{"compound": "gas-phase Si₂H₆ activation by RhCl(PF₃)₂ through oxidative addition to yield Rh(SiH₃)₂Cl(PF₃)₂", "method": "PW6B95-D3(BJ)//ωB97X-D3(BJ)", "remark": "the same calculation in ωB97M-V missed its lab check on activation energies", "enthalpy barrier at 298 K with respect to the free reactants on the singlet potential energy surface [kJ/mol]": -89.1}
{"compound": "amorphous Al2O3 with 7.2 OH per nm²", "system": "reaction O-H* + SiMe(NMe2)3 → O-SiMe(NMe2)2* + HNMe2 (SiMe(NMe2)3 = tris(dimethylamino)(methyl)silane), 1.11 nm² cell", "method": "ωB97M-V//r2SCAN+rVV10", "remark": "r2SCAN+rVV10 missed its lab check on barriers; a higher saddle may lie on the way; one patch of a glass that a learned potential made; the slab has a lower form", "Ea from the adsorbed state [eV]": 0.94, "transition-state energy relative to the separated reactants [eV]": -0.37}
{"compound": "NbSe₃", "space_group": "P2₁/m, No. 11", "system": "r2SCAN structure, axes b < a < c", "method": "HSE06 + Boltzmann transport with a constant mean free path", "remark": "not checked against measurements; without dispersion, so weakly bound layers or chains may lie too far apart", "three-axis average of the transverse orbital MR at a field-mean free path product of 100 T nm [%]": 2.9, "three-axis average of the transverse orbital MR at a field-mean free path product of 1000 T nm [%]": 170, "orbital magnetoresistance with field parallel to current (average of three axes, B times mean free path = 100 T nm) [%]": 0.98, "orbital magnetoresistance with field parallel to current (average of three axes, B times mean free path = 1000 T nm) [%]": 26}
{"compound": "alpha-quartz SiO₂", "space_group": "P3₂21, No. 154", "system": "substitutional Fe impurity at the Si site, charge -1, spin 5/2, about C2 symmetry, nucleus: Si with 4 O at 1.58 to 1.63 Å, 3.15 Å from the atom with the most spin, mean of 2 alike", "method": "DFT-HSE06", "remark": "the isotropic part lacks core polarization", "isotropic part of the ²⁹Si hyperfine tensor [MHz]": -5.87, "axial spin-dipolar term b of the ²⁹Si A-tensor (A∥ = a_iso + 2b) [MHz]": -0.72}
{"compound": "monoclinic HfO₂", "system": "pair made of a substitutional F impurity at the O site and a N interstitial defect, in its lowest form at each charge", "method": "DD-r2SCAN", "remark": "the pair may not be bound; not checked against measurements", "(3+/2+) thermodynamic transition level above the valence band edge [eV]": 2.32, "rate of change with pressure of ET − EV for the (+3/+2) level [meV/GPa]": -14, "pressure coefficient of the (+3/+2) transition level relative to the conduction band, as depth below the CBM [meV/GPa]": 22}
{"compound": "a-InGaZnO (In:Ga:Zn = 4:2:3)", "system": "metal atom (of those within 4 Å) whose 1s level changes most at interstitial H (charge +1)", "method": "DFT-r2SCAN", "remark": "such values missed their lab check; a learned potential made the glass; some sites include a lasting rearrangement of the glass", "absolute ⁶⁷Zn C_Q (mean of 11 sites where that metal is Zn) [MHz]": 23.2, "smallest absolute ⁶⁷Zn quadrupole coupling constant C_Q among 11 sites occupied by Zn [MHz]": 10.8, "highest absolute value of C_Q(⁶⁷Zn) across 11 Zn-occupied sites [MHz]": 40.7, "spread (1 s.d.) in the absolute value of the nuclear quadrupole coupling constant C_Q of ⁶⁷Zn among 11 sites where the atom is zinc [MHz]": 9.7}
{"compound": "isolated system of one neutral hafnium atom and one neutral bismuth atom", "system": "lowest electronic state found, spin-unrestricted", "method": "scalar-relativistic r2SCAN", "N↑ − N↓ at 2.2 Å separation": 1, "N↑ − N↓ at 2.4 Å separation": 1}
{"compound": "InGaZnO₄ (amorphous)", "system": "O atom (neighbours Ga at 1.88 Å (which has 4 O), Ga at 1.90 Å (4 O), In at 2.12 Å (5 O); 2.72 Å from the defect) at an O vacancy (charge +1; the missing O was bonded to 2 In and 2 Ga; nearest metals In at 2.0 Å, Ga at 2.1 Å, Ga at 2.3 Å, In at 2.6 Å and Zn at 2.9 Å)", "method": "LAK on r2SCAN geometries", "remark": "a learned potential made the glass; it may ionize in a larger cell; this form is never the stable one in HSE06", "integrated s spin density within the atom's PAW sphere [electrons]": 0.014, "on-site p spin magnetisation within the PAW radius [electrons]": 0.068}
{"compound": "ZrHfO₄", "space_group": "Pc, No. 7", "system": "substitutional Si impurity at the Hf site, polar orthorhombic phase, Hf and Zr in alternate (001) planes, charge +1, spin 1/2, about C1 symmetry, nucleus: Zr with 7 O at 2.10 to 2.22 Å, 2.14 Å from the atom with the most spin", "method": "PBEsol on HSE06 geometries", "⁹¹Zr nuclear quadrupole coupling constant (NQCC) [MHz]": 17.0, "spin density integrated over the atom's Voronoi cell [electrons]": -0.007}
{"compound": "LaSi₂", "space_group": "I4₁/amd, No. 141", "system": "0.2 at.% excess Si", "method": "RPBE + transition-state theory with r2SCAN vibrations", "remark": "the same calculation in r2SCAN missed its lab check on diffusion in compounds; leaves out a mechanism that could be faster; a lower path may exist", "Ea of La net-transport diffusivity (not tracer) at 300 °C, ⊥ c [eV]": 2.78, "base-10 logarithm of the in-plane (basal) diffusion coefficient of La for net transport rather than tracer motion, in cm²/s, at 100 °C": -40.0, "base-10 logarithm of the in-plane (basal) diffusion coefficient of La for net transport rather than tracer motion, in cm²/s, at 300 °C": -26.9, "base-10 logarithm of the in-plane (basal) diffusion coefficient of La for net transport rather than tracer motion, in cm²/s, at 400 °C": -23.3}
{"compound": "Co(cyclo[CCHCHCHCH])(CO)2 adsorbed on Al/Co-terminated CoAl(110)", "method": "optB88-vdW//rev-vdW-DF2", "remark": "the same calculation in rev-vdW-DF2 missed its lab check", "energy of formation from Co(s), CH₄(g), H₂O(g) and H₂(g) [eV]": 7.18}
{"compound": "hydrogen interstitial close to the amorphous Al₂O₃/amorphous InGaZnO₄ interface", "system": "5.2 Å into the amorphous Al2O3 from interface 2, bonded to 1 O at charge +1, bonded to 3 Al at charge -1", "method": "DFT-HSE06", "remark": "one site in one model; shallow levels aren't counted", "charge state stable throughout the band gap of amorphous InGaZnO₄ [e]": 1}
{"compound": "one Ru atom on free-standing graphene with a single C vacancy under 6% biaxial tensile strain", "system": "where it lands", "method": "r2SCAN+rVV10", "net atomic charge of Ru from Bader analysis [e]": 0.69, "atomic moment of ruthenium by Hirshfeld analysis [μB]": 0.00, "total spin magnetic moment [μB]": 0, "r_min(Ru–C) [Å]": 1.89}
{"compound": "the gas-phase dissociative electron attachment e⁻ + InCl2(SMe) → InCl(SMe) + Cl⁻", "method": "PBE0-D3(BJ)//ωB97X-D3(BJ)", "remark": "not checked against measurements", "thermochemical threshold Eth(0 K) [eV]": 0.19}
{"compound": "D019 Ir₃W", "method": "r2SCAN + Boltzmann transport with electron-phonon scattering", "remark": "this method missed its lab check", "ρph along the a axis at 295 K [μΩ-cm]": 19.5, "electron-phonon resistivity at 295 K along [001] [μΩ-cm]": 15.5, "resistivity due to phonon scattering at T = 295 K (1/σ_avg, with σ averaged over directions) [μΩ-cm]": 17.9, "EMFP at 295 K (ρλ product / phonon-limited resistivity) [nm]": 5.80}
{"compound": "otherwise chlorine-covered, 2×1-reconstructed (001) surface of silicon", "system": "reaction PCl3(g) → PCl2* + Cl* (dissociative adsorption) at the two atoms of one dimer (bare Si and bare Si), 2.36 nm² cell", "method": "rev-vdW-DF2//r2SCAN+rVV10", "remark": "not checked against measurements", "ΔE_ads of the pre-reaction complex (negative when bound) [eV]": -0.79, "product energy relative to the isolated reactants [eV]": -2.59}
{"compound": "C₂H₂ adsorbed on B-precovered Rh(111) with 23.8 B atoms per nm²", "system": "1.01 nm² cell", "method": "rev-vdW-DF2", "remark": "this method missed its lab check on clean surfaces; the surface itself rearranges; the layer rearranges into a lower form than its reference; the layer has a lower arrangement that the search missed", "energy of adsorption (negative = exothermic) [eV]": -3.47, "change in adsorbate binding energy from the clean surface (positive = weakened, negative = strengthened) [eV]": -0.61}
{"compound": "wurtzite GaN", "space_group": "P63mc", "system": "vacancy of Ga next to interstitial F, charge +1, spin 3/2, about C3v symmetry, nucleus: Ga with 4 N at 1.94 to 1.95 Å, 3.46 Å from the atom with the most spin, mean of 3 alike", "method": "r2SCAN on HSE06 geometries", "remark": "a state with opposed spins is lower; the ground state is unsure", "⁶⁹Ga quadrupolar coupling constant CQ [MHz]": 2.58, "spin density integrated over the atom's Voronoi cell [electrons]": -0.001}
{"compound": "gas-phase reaction Pb(NEtMe)4 → Pb(NEtMe)3 + NEtMe", "method": "ωB97M-V//PBE0-D3(BJ)", "remark": "not checked against measurements", "bond dissociation enthalpy at 298 K [kJ/mol]": 115.1, "reaction Gibbs energy, ΔrG, at T = 298 K and p = 1 bar [kJ/mol]": 51, "reaction Gibbs energy, ΔrG, at T = 500 K and p = 1 bar [kJ/mol]": 6, "reaction Gibbs energy, ΔrG, at T = 700 K and p = 1 bar [kJ/mol]": -39}
{"compound": "amorphous In-Ga-Zn oxide (In:Ga:Zn = 2:1:1)", "system": "In atom (bonded to 5 O; to 6 O without the defect; 2.73 Å from the defect) at an O vacancy holding one H (charge -1; as H on metal; the missing O was bonded to 3 In and 1 Zn; nearest metals Zn at 1.8 Å, In at 2.2 Å, In at 2.7 Å, In at 2.8 Å and In at 3.4 Å)", "method": "HSE06 on r2SCAN geometries", "remark": "such values missed their lab check, which had only other elements; a learned potential made the glass; it may ionize in a larger cell; metals trap two of the electrons, and in HSE06 such forms are almost never as stable as charge +1", "QCC C_Q for In-115 [MHz]": -148}
{"compound": "Al at the Σ5 (310)[001] symmetric tilt grain boundary in fcc Ir", "system": "substituting for Ir 2.9 Å from the boundary plane, one solute atom per 0.94 nm²", "method": "DFT-r2SCAN", "remark": "this method missed its lab check", "impurity segregation energy with respect to the substitutional position in bulk Ir (negative = attractive) [eV]": 0.09}
{"compound": "wurtzite AlN with 8.33% Y on the cation sublattice, the Y atoms occupying only every other basal plane", "system": "stress-free, Al44Y4N48 cell, lowest unconstrained path found for polarization reversal in 48 formula units", "method": "DFT-r2SCAN", "remark": "not checked against measurements", "activation barrier for ferroelectric switching [meV per formula unit]": 78.8}
{"compound": "In₂O₃(s)", "space_group": "Ia-3", "system": "etch reaction 1/2 In2O3(s) + 3 HCl(g) + 2 NMe3(g) → InCl3(NMe3)2(g) + 1.5 H2O(g)", "method": "ωB97M-V//r2SCAN+rVV10", "remark": "only r2SCAN+rVV10 has a lab check's verdict", "ΔE_rxn per atom removed (overall reaction) [eV]": -2.87}
{"compound": "aqueous cleavage of the Si-As bond of SiH2(OH)-AsH2 (a cluster model of arsenic-doped silicon) by HF2⁻", "system": "3 further explicit waters, etchant at 1 mol/L, associative path", "method": "ωB97M-V/SMD//B3LYP-D4", "remark": "this method missed its lab check", "gas-phase electronic contribution to the activation free energy at 25 °C [kJ/mol]": -63.8, "solvation contribution to the Gibbs free energy of activation (implicit solvent, 25 °C) [kJ/mol]": 51.6, "zero-point energy contribution to the Gibbs free energy of activation at 25 °C [kJ/mol]": 8.4, "thermal enthalpy term in the activation free energy at 25 °C [kJ/mol]": 0.9, "−TΔS‡ at 25 °C [kJ/mol]": 46.7}